Computed values

crystal	system	functional	remark	ionization energy [eV]
GeSb2Te4	sheet, +1.5% biaxial strain in its plane	PBE	doubtful	5.25
BiSbS3	free-standing 2D crystal, on the lattice of BiSbSe3	PBE0@PBE	doubtful	7.07
HfTiS2Se2	free-standing 2D crystal, +1% uniaxial strain along a shortest lattice vector	PW91	-	5.66
HfNBr	free-standing 2D crystal	PBE	-	6.17